DFT results

| compound | symmetry | system | method | remark | result |
|---|---|---|---|---|---|
| cleavage of SiHCl3* into SiCl3* and H* on the (100) face of Co/Si-terminated CoSi predosed with 0.6 iPr-dad per square nanometre | - | 1.56 nm² cell, iPr-dad: 1,4-diisopropyl-1,4-diazabutadiene | r2SCAN+rVV10//rev-vdW-DF2 | the same calculation in rev-vdW-DF2 missed its lab check on clean surfaces' barriers; the energy of spin polarization is rev-vdW-DF2's; the slab's lower magnetic state isn't used; the clean surface's value is doubtful; the clean surface's cell may differ in width | change in apparent activation energy relative to the clean surface, both measured from the gas phase -0.40 eV |
| intermediate in the aqueous cleavage of the B-O bond of B(OH)2-OSi(OH)3 (a cluster model of borosilicate glass) by H3PO4 | - | 6 further explicit waters, etchant at 1 mol/L, associative path; at this point: adduct | ωB97M-V/SMD//B3LYP-D4 | - | B-O Wiberg bond order (bond to the leaving group) 0.79; IAO partial charge of the central B 0.86 e; IAO charge on the leaving O -0.90 e |
| cubic titanium(III) nitride | Fm-3m | Ir impurity, rich limits set by the pure elements or spontaneous vacancies, ignoring other compounds | DFT-r2SCAN | not checked against measurements | equilibrium interstitial diffusion activation energy Q in the Ti-rich limit, measured from its lowest-energy site 6.55 eV; equilibrium interstitial diffusion activation energy Q in the N-rich limit, measured from its lowest-energy site 7.80 eV |
| a shorted capacitor of polar (Pca21) Hf0.5Zr0.5O2 (001) between Ta-ended TaN(111) electrodes | - | 8 cation planes thick, ordered alloy, rock-salt TaN strained to fit the film, abrupt single-domain model, polarization counted from cubic fluorite, with 1/2 O added and 1/2 H added for each outermost cation at its top interface, polarized toward the top interface | r2SCAN+rVV10 | not checked against measurements | avg. out-of-plane polar cation–anion offset (bulk) 0.29 Å |